{"formula": "Li4SnTe4", "sg": "Aea2", "xc": "HSEsol", "E_f [eV atom⁻¹]": -0.81}
{"formula": "Ag2IrGa", "sg": "Amm2", "xc": "r2SCAN", "E_f [eV atom⁻¹]": -0.20}
{"formula": "YTiN2", "sg": "R-3m", "xc": "r2SCAN", "E_f [eV atom⁻¹]": -1.83}
{"formula": "TaBeB", "sg": "P-6m2", "xc": "r2SCAN", "E_f [eV atom⁻¹]": -0.73}
{"formula": "BiMgF6", "sg": "Fm-3m", "xc": "r2SCAN", "E_f [eV atom⁻¹]": -2.75}
{"formula": "SrCaMoTe4", "sg": "P2/m", "xc": "r2SCAN", "E_f [eV atom⁻¹]": -1.21}
{"formula": "Fe2Ga2Te5", "sg": "P-4", "xc": "r²SCAN+rVV10", "E_f [eV atom⁻¹]": -0.23}
{"formula": "Mn4HTe2Br3", "sg": "P21", "xc": "r²SCAN+rVV10", "E_f [eV atom⁻¹]": -0.70}
{"formula": "Mo3Mn", "sg": "P4/mmm", "xc": "r2SCAN", "E_f [eV atom⁻¹]": 0.12}
{"formula": "beta-V2O5", "sg": "P21/m", "xc": "r²SCAN+U+rVV10", "E_f [eV atom⁻¹]": -2.26, "experiment": "V2O5 (Pmmn): formation enthalpy = -1550.6 kJ/mol (298.15 K, combustion calorimetry)"}
{"formula": "V4Pt5Ge5", "sg": "I-4", "xc": "r2SCAN", "E_f [eV atom⁻¹]": -0.46}
{"formula": "Ga2GeO5", "sg": "P2/m", "xc": "r2SCAN", "E_f [eV atom⁻¹]": -1.98}